Simulation summary

Crystal; Space group; System; Functional; Remark; Result
tetragonal SiO2; P41212, no. 92; α-cristobalite type, uniaxial-stress tension in the [001] direction, remaining stresses relaxed; DFT-r2SCAN; "this method missed its lab check; in r2SCAN an instability sets in before the peak; the crystal gives way abruptly"; ideal tensile strength σ_ideal at the first Cauchy stress maximum 62.0 GPa
Ir-site W at the coincidence interface of IrAl(110) on O-terminated α-quartz SiO2(0001); -; area per solute 1.27 nm², supercell with 10:6 surface cells, rotation angle 0°, in-plane strains in SiO2 of 1.4% and -0.6%; DFT-r2SCAN; "this method missed its lab check; an idealized interface, with no sites tried inside the SiO2; the partner has distorted; the host has moments that may be an artifact; the conductor would break within itself first; the fracture surfaces are metastable; the bare oxygen-rich face may have a lower form"; "Rice-Wang change in cleavage work per impurity atom (negative when embrittling), impurity left on the IrAl side of the cleaved interface 1.25 eV; change in Griffith work of interfacial separation due to the solute, per unit area, solute on the IrAl free surface after cleavage 0.16 J/m2"
polar o-ZrO2 with 12.5% of the cations replaced by Ti; -; epitaxially strained to the (111) plane of the polar phase at -2% biaxial strain, in its own lowest-energy orientation, single Zr28Ti4O64 SQS; HSE06 on r²SCAN+rVV10 geometries; not checked against measurements; "ΔE_HOMO relative to the polar Pca2_1 film, aligned at the anions 0.00 eV; conduction-band offset relative to the polar Pca21 film (anion-aligned) 0.00 eV"
VSi2; P6222; O migration by the interstitial mechanism, in the fastest direction, within the (001) plane; RPBE + harmonic transition-state theory on rescaled r²SCAN geometries and vibrations; "not checked against measurements; a lower path may have been missed"; "log₁₀ D (D in m²/s) at 100 °C -11.0; log₁₀ D (D in m²/s) at 400 °C -9.3; log₁₀ D (D in m²/s) at 800 °C -8.5; diffusion activation energy Q (from the slope of the Arrhenius plot at 400 °C) 0.28 eV; common logarithm of the diffusion frequency factor D₀ in m²/s at 400 °C -7.2"
surface reaction MoBr4* → MoBr3* + Br* on silicon-terminated Mo3Si(110) precovered with 7.4 CH3/nm²; -; slab area 1.35 × 10⁻¹⁴ cm² per cell; harmonic transition-state theory on optB88-vdW//rev-vdW-DF2; "the same calculation in rev-vdW-DF2 missed its lab check on clean surfaces' barriers; the layer has a lower arrangement that the search missed; the barrier may be far too high, as the top wasn't joined to the reactant; no saddle, as the path falls straight to the products; may be too fast, as any rise to the separated fragments isn't counted"; "log10 of the rate constant of the forward reaction in s⁻¹ at 200 °C -1.8; log10 of the rate constant of the forward reaction in s⁻¹ at 300 °C 0.1; log10 of the rate constant of the forward reaction in s⁻¹ at 400 °C 1.4"
bare RuAl(110); -; ordered monolayer of the phosphonic acid C11H26NO3P (R-PO(OH)2 → RPO3H* + ½ H2, R = 11-aminoundecyl); BEEF-vdW on rev-vdW-DF2 geometries; "not checked against measurements; r2SCAN+rVV10's magnetism here may be an artefact; a small difference, which magnifies errors"; differential reaction energy per molecule from 3.19 to 3.99 molecules/nm² (negative = favorable) -1.6 eV
CH3NC(CH3)NCH2 adsorbed on Ru(10-15) precovered with 17.7 Si per nm²; -; 1.35 nm² cell; rev-vdW-DF2; "this method missed its lab check on clean surfaces; an adsorbed state may be short-lived; the layer is metastable"; "binding energy to the surface (negative if bound) -3.58 eV; ΔΔE_ads vs. clean surface (positive = weaker binding) 0.16 eV"
amorphous In-Ga-Zn oxide (In:Ga:Zn = 3:2:1); -; O atom (bonded to 3 In and 1 Ga at 2.09 to 2.24 Å), defect-free, quenched sample 4; HSE06 on r²SCAN geometries; "such values missed their lab check; a learned potential made the glass"; nuclear quadrupole coupling constant C_Q of ¹⁷O 2.63 MHz
BN; P63mc; wurtzite structure, in shear on (0001) along [1-100], other stresses relaxed; DFT-r2SCAN; past the first instability in r2SCAN; "E_strain at shear strain γ = 28% 442.5 meV per atom; E_strain at shear strain γ = 31.5% 536.0 meV per atom; E_strain at shear strain γ = 32.4% 559.1 meV per atom"
conversion of Ni(CH3C(CH2)CH3) to Ni plus CH3C(CH2)CH3 (all adsorbed) on a NiAl(100) slab terminated by Al atoms; -; -; harmonic transition-state theory on r²SCAN+rVV10//rev-vdW-DF2; "the same calculation in rev-vdW-DF2 missed its lab check on barriers; the barrier may be too low, as DFT didn't follow the whole path"; "log10 of the rate constant of the forward reaction in s⁻¹ at 200 °C 3.1; log10 of the rate constant of the forward reaction in s⁻¹ at 300 °C 4.7; log10 of the rate constant of the forward reaction in s⁻¹ at 400 °C 5.9; log10 of the reverse rate coefficient in s⁻¹ per surface site at 300 °C, for unit coverages of the reacting species 6.5"
Ir(acac)(CO)2 on O-covered Ir(111) at 7.4 O per nm²; -; 1.61 nm² cell, acac: acetylacetonate; RPBE//rev-vdW-DF2; the same calculation in rev-vdW-DF2 missed its lab check on clean surfaces; "binding energy to the surface (negative if bound) 0.41 eV; ΔΔE_ads vs. clean surface (positive = weaker binding) 1.38 eV"
Rh(111) (clean surface); -; ordered monolayer of the thiol C12H10S (R-SH → RS* + ½ H2, R = biphenyl-4-yl), 3.22 × 10¹⁴ molecules/cm², 1 per cell; optB88-vdW on rev-vdW-DF2 geometries; "not checked against measurements; noisy by about 0.05 eV"; work function of the bare surface 5.46 eV
additional S atom in a-Ti35Si22N43; -; most stable site in one supercell, with Ti atoms at 2.43, 2.55, 2.58 and 2.61 Å; DFT-r2SCAN; a learned potential made the glass; "Bader charge on S -1.18 e; approximate volume change per added S atom 2.3 Å³; maximum atomic displacement in the host (occurring for N) 1.16 angstrom"
Mo at the Cu(111)/β-Si3N4(0001) coincidence interface; -; area per solute 0.50 nm², supercell with 9:1 surface cells, rotation angle 0°, in-plane strains in Si3N4 of -0.3% and -0.3%; DFT-r2SCAN; "this method missed its lab check; an idealized interface, with no sites tried inside the Si3N4; the fracture surfaces are metastable; the conductor would break within itself first; holds only for this coverage, as the guest rebuilds the face; includes a transfer of charge that parted faces wouldn't have"; "Rice-Wang change in cleavage work per impurity atom (negative when embrittling), impurity left on the Si3N4 side of the cleaved interface -1.04 eV; change in Griffith work of interfacial separation due to the solute, per unit area, solute on the Si3N4 free surface after cleavage -0.33 J/m2"
gas-phase ligand-exchange reaction WO(C2H5)F3 + Zn(C2H5)2 → WO(C2H5)2F2 + Zn(C2H5)F; -; -; ωB97M-V//ωB97X-D3(BJ); "not checked against measurements; the saddle lies below the separated products"; activation enthalpy at 298 K relative to the separated reactants on the singlet surface -5.0 kJ mol⁻¹
tetragonal HfSiO4; I41/amd, no. 141; defect pair of the hydrogen interstitial and a silicon-on-hafnium antisite defect, charge -1, atom: O with 1 Si at 1.58 Å and 1 Hf at 2.06 Å, 1.8 Å from the defect; PBEsol ΔSCF on r²SCAN geometries; such values missed their lab check; EB(O 1s) − EB(O 1s, perfect crystal) -1.55 eV
zinc-blende ZnS; F-43m, no. 216; phosphorus replacing sulfur, q = +3; DFT-r2SCAN; -; "mean Bader charge on 2 S atoms at 3.7 Å from the defect centre -0.92 e; QTAIM charge of a single S atom 3.8 Å away from the defect centre -0.93 e; QTAIM charge of a single Zn atom 3.9 Å away from the defect centre 0.95 e; QTAIM charge of a single S atom 3.9 Å away from the defect centre -0.93 e; QTAIM charge of a single S atom 4.0 Å away from the defect centre -0.91 e; mean Bader charge on 2 Zn atoms at 4.1 Å from the defect centre 0.94 e"
cleavage of the ring–SiH3 bond in cyclo[C(CH3)(SiH3)CHCHCHCH]*, giving (MeCp)* and SiH3*, on the (210) face of HfSi terminated by Si (axes b < c < a); -; -; r²SCAN+rVV10//rev-vdW-DF2; the same calculation in rev-vdW-DF2 missed its lab check; "reaction barrier measured from the adsorbed reactant 0.40 eV; saddle-point energy with respect to the gaseous reactant -1.72 eV"
polar o-ZrO2 with 6.25% of the cations replaced by Ga and 1.56% of the O sites left vacant as compensation; -; (001) film, -3% biaxial strain, Zr30Ga2O63 SQS cell, homogeneous polarization switching via Pbcm with O crossing the cation planes; r²SCAN+rVV10; -; "average relative displacement of anions and cations on polarization reversal 0.737 angstrom; effective charge per anion over the polarisation reversal path -1.93 e"
hexagonal TaN; P-6m2, no. 187; cleavage along a (10-10) plane doped with C at N sites, WC-type, 1/4 C per primitive surface cell (2.95 per nm²), neutral, cleavage plane between layers spaced 1.70 Å, one side N-terminated, the other Ta-terminated; DFT-r2SCAN; "r2SCAN probably overstates the clean faces' magnetism; the guest affects this cut only indirectly"; "largest magnetic moment on any atom after rigid separation by 1.4 Å 0.64 μB; largest magnetic moment on any atom after rigid separation by 2.2 Å 0.73 μB; maximum atomic moment m_max in the large-separation limit of rigid cleavage 0.24 μB"
amorphous In-Zn-O with In:Zn = 1:2; -; "Zn atom (bonded to 4 O; 3.43 Å from the defect) at an O vacancy holding one H (charge -1; as H on metal; the missing O was bonded to 3 In and 1 Zn; nearest metals In at 2.2 Å, In at 2.2 Å, Zn at 2.3 Å, In at 2.3 Å and In at 3.1 Å)"; DFT-r2SCAN; "not checked against measurements; a learned potential made the glass; it may ionize in a larger cell; metals trap two of the electrons, and in HSE06 such forms are almost never as stable as charge +1; without the cell's charged background, about 0.2 eV higher per unit of positive charge; with the core hole its sign may differ"; "initial-state chemical shift of the Zn 1s binding energy from its mean in the defect-free film -0.13 eV; defect-induced initial-state shift in the Zn 1s binding energy of the same atom 0.04 eV"
zinc-blende InP; F-43m, no. 216; defect pair of oxygen replacing phosphorus and oxygen replacing phosphorus, charge +1, spin 1/2, about Cs symmetry, nucleus: In with 1 O at 2.43 Å and 2 P at 2.62 Å, with the most spin; DFT-HSE06; "this charge is never the stable one; the isotropic part lacks core polarization"; "smallest-magnitude principal value of the ¹¹⁵In hyperfine tensor 4277 MHz; principal ¹¹⁵In hyperfine coupling constant of intermediate magnitude 4279 MHz; A(¹¹⁵In) principal value (largest in magnitude) 4520 MHz"
4H-SiC; -; defect pair of phosphorus replacing silicon and chlorine replacing carbon, 4H polytype, charge -1, spin 1/2, on the hexagonal site of C and the quasi-cubic site of Si, about C1 symmetry, nucleus: Cl with 2 Si at 2.11 to 2.41 Å, part of the defect, 2.41 Å from the atom with the most spin; PBEsol on HSE06 geometries; -; "eQV_zz/h for ³⁵Cl -23.0 MHz; atomic spin population (Voronoi partitioning) 0.020 electrons"
cubic Si; Fd-3m, no. 227; aluminum on the silicon site at the undissociated 60° dislocation, Burgers vector 1/2⟨110⟩, line along ⟨110⟩, glide plane (111), core structure: glide set, with a 5/7 ring and its core atoms paired along the line, one defect per 15.4 Å of line; DFT-r2SCAN; -; "Al nearest-neighbour distance at the dislocation core (q = -1) 2.44 angstrom; Löwdin atomic charge of Al at the dislocation core (defect charge state -1) 0.05 e; core-centre distance of the minimum-energy site, charge -1 3.7 angstrom; ΔV/V (Voronoi) of its most favorable site in the clean core (q = -1) 13.2 %"